[r²SCAN on HSE06 geometries] 4H-SiC in P63mc, Si on C's site next to vanadium (V, which isn't a vacancy) on Si's site, 4H polytype, charge -1, spin 1, on the quasi-cubic site of C and the quasi-cubic site of Si, about C3v symmetry, nucleus: V with 4 C at 2.00 to 2.42 Å and 4 Si at 2.28 to 2.65 Å, part of the defect and with the most spin (remark: not checked against measurements): vanadium-51 quadrupolar coupling CQ = 2.62 MHz